Computed values

According to r²SCAN+rVV10, FrCmCl₄ in P1̄ has a formation energy of -2.54 eV per atom.

At the r²SCAN+rVV10 level, Sr₅Ca₃Te₈ in R3̄m shows a mean Bader effective charge QB of Sr of 1.48 e, a mean Bader effective charge QB of Ca of 1.49 e and a mean Bader effective charge QB of Te of -1.48 e.

At the r²SCAN+rVV10 shifted to the HSE06 gap level, K₃VTe₂Se₂ in Fmm2 shows an a-axis refractive index at 589 nm of 2.94, a n (E ∥ b, λ = 589 nm) of 3.07 and a refractive index along the c axis at 589 nm of 3.22.

According to r²SCAN, Pt₅AlP in P4/mmm has a 5d-projected local density of states at the Fermi level per eV per platinum atom of 0.12, a 3p-projected local density of states at the Fermi level per eV per aluminum atom of 0.085 and a 3p-projected local density of states at the Fermi level per eV per phosphorus atom of 0.067.